DFT results

Formula; Case; Method; Remark; Result
Ir(111) (clean surface); "Cl atom (bonded to Ta, and to Ir of the surface; one of 4 alike) of intact adsorbed TaCl5, surface coverage 0.98 nm⁻²"; r2SCAN+rVV10; -; "bond distance R(Cl–Ta) 2.56 Å; Cl–Ir(surf) bond length 2.41 Å; vertical distance above the highest heavy atom of the adsorbate-free surface 2.4 Å"
RuAl(110) (clean surface); "Cl atom (bonded to Ta, and to Ru of the surface; one of 4 alike) of intact adsorbed TaCl5, surface coverage 1.00 nm⁻²"; r2SCAN+rVV10; at best metastable, as a reacted form is lower; "bond distance R(Cl–Ta) 2.42 Å; Cl–Ru(surf) bond length 2.40 Å; vertical distance above the highest heavy atom of the adsorbate-free surface 2.5 Å"
hydroxylated monoclinic HfO2(001), with 7.6 bridging OH per nm²; "Cl atom (in Cl4Ta; bonded to Ta; one of 2 alike) of the adsorbed product of the step O-H* + TaCl5 → O-TaCl4* + HCl, coverage 0.95 per nm²"; r2SCAN+rVV10; the product may have lower forms; "bond distance R(Cl–Ta) 2.30 Å; vertical distance above the highest heavy atom of the adsorbate-free surface 3.1 Å"
Ru(0001)-(2×2) with 0.25 ML of O in hcp sites; Cl atom (bonded to Ta, and to 2 Ru of the surface) of intact adsorbed TaCl5, surface coverage 0.99 nm⁻²; r2SCAN+rVV10; -; "bond distance R(Cl–Ta) 2.64 Å; shortest Cl–Ru_surf bond distance 2.48 Å; d_max(Cl–Ru_surf) 2.49 Å; vertical distance above the highest heavy atom of the adsorbate-free surface 1.0 Å"
Rh(111) (clean surface); "Cl atom (bonded to Ta, and to Rh of the surface; one of 2 alike) of intact adsorbed TaCl5, surface coverage 1.01 nm⁻²"; r2SCAN+rVV10; -; "bond distance R(Cl–Ta) 2.39 Å; Cl–Rh(surf) bond length 2.39 Å; vertical distance above the highest heavy atom of the adsorbate-free surface 2.5 Å"
clean NiSi(010) surface (indexed in Pnma with b as the shortest axis); "Cl atom (in Cl3Ta; bonded to Ta) of reacted TaCl5 (split into Cl3Ta (on Ni and Si) and 2 × Cl (on Si)), surface coverage 0.89 nm⁻²"; r2SCAN+rVV10; "the thin slab distorts; the surface is metastable, as it has a lower form; other products may be lower"; "bond distance R(Cl–Ta) 2.28 Å; vertical distance above the highest heavy atom of the adsorbate-free surface 3.5 Å"
clean C54 TiSi2(001) surface; "Cl atom (bonded to Ta, and to Ti of the surface; one of 4 alike) of intact adsorbed TaCl5, surface coverage 0.64 nm⁻²"; r2SCAN+rVV10; "the thin slab distorts; the surface is metastable, as it has a lower form; at best metastable, as a reacted form is lower"; "bond distance R(Cl–Ta) 2.66 Å; Cl–Ti(surf) bond length 2.65 Å; vertical distance above the highest heavy atom of the adsorbate-free surface 2.3 Å"